First-principles data

1. bare W(110), HfCl4 adsorbed on a full inhibitor layer of acetic acid (bound by AcOH → C2H3O2* + ½ H2; 7.4 per nm²), 1.48 nm² cell: r2SCAN+rVV10 shortest distance from the molecule's Hf to an inhibitor's O 2.20 angstrom, height of the precursor Hf atom above the topmost heavy atom of the undisturbed layer 2.5 angstrom, net Bader charge on the adsorbed molecule -0.09 e
2. methylated a-SiO₂ (SiOCH model) with 2.8 Si-CH₃ and 1.4 OH per nm², HfCl4 adsorbed on a full inhibitor layer of acetic acid (bound by AcOH + OH* → C2H3O2* + H2O; 0.7 per nm²), simulation cell cross-section 1.45 nm²: r2SCAN+rVV10 (remark: one patch of a glass that a learned potential made; the slab may have a lower form) shortest distance from the molecule's Hf to an inhibitor's O 2.24 angstrom, height of the precursor Hf atom above the topmost heavy atom of the undisturbed layer 0.1 angstrom, net Bader charge on the adsorbed molecule -0.06 e